DFT results

Task: estimate the r²SCAN result for Mg₃AuBi in P2₁/m.
Answer: theoretical band gap 0.0 eV

Task: estimate the r²SCAN+rVV10 result for K5Pb3As3 in Pnma.
Answer: band centre from the valence band top (filled shells, As 4s) -9.53 eV, electrons per atom (filled shells, As 4p) 4.1 and band centre from the valence band top (filled shells, As 4p) -1.36 eV

Task: estimate the r²SCAN result for Pb5(PO4)3I in P63/m.
Answer: nearest neighbours (P–O) 1.53 Å, nearest neighbours (Pb–O) 2.36 Å and nearest neighbours (Pb–I) 3.33 Å

Task: estimate the r²SCAN result for Pd₈ZnP₂ in C2/m.
Answer: plasma frequency 3.94 eV, rms Fermi velocity 5.22 ×10⁵ m/s, resistivity times mean free path 17.7 ×10⁻¹⁶ Ω m², lowest plasma frequency 3.49 eV, highest plasma frequency 4.51 eV and resistivity times mean free path along best axis 13.6 ×10⁻¹⁶ Ω m²